## trigonal Mg3Cd2HgTe6 (P3m1), Li on the Hg site (Li_Hg), 1 in 4
DSH results
calculated width of the largest electronic gap close to EF: 1.723 eV
calculated HOMO-LUMO gap: 0.000 eV

## tetragonal ordered Hg0.5Zn0.5Te (110) surface (I-42d), 13.4 Å film
HSE12s results
electron affinity: 3.9 eV

## Mg4SnTe2Se3 (Cm)
HSE06 results
volume per atom: 30 Å³ per atom

## rhombohedral HfV3C4 (R-3m)
BLYP results
D(E) averaged from about 0.2 eV below to about 0.2 eV above EF: 0.500 states/eV per atom